Computed values

- single Ru adatom at an A step (square microfacet) of Ru(0001) whose edge carries Bi in every third site: r2SCAN+rVV10 (remark: the adatom is metastable, as it's lower once it enters or rearranges the surface; functionals disagree on its spin; the slab's magnetism may be an artefact; the added element's arrangement is assumed) adsorption energy difference between the foot of the step and the terrace (step minus terrace, negative if the step is favored) -1.255 eV
- monoclinic P21/c ZrO2 co-doped with Mg (3.12%) and Mo (3.12%) on the cation sublattice, stress-free, one quasi-random Zr30MgMoO64 cell: r2SCAN+rVV10 effective coordination number (ECN) of O 3.4, d_mean(O), bond length 2.130 Å
- gas-phase reaction ZnH(OiPr) → ZnH(OH) + propene: transition-state theory on PBE0-D3(BJ) (remark: not checked against measurements) log10 of the HPL rate constant k∞ in s⁻¹ at 200 °C -13.8, log10 of the HPL rate constant k∞ in s⁻¹ at 300 °C -8.9, log10 of the HPL rate constant k∞ in s⁻¹ at 400 °C -5.5
- Σ59 (7-13)[11-2] symmetric tilt grain boundary in CsCl-type RuAl: RPBE (remark: not checked against measurements; may depend on the cell's size) work of separation 3.11 J m⁻²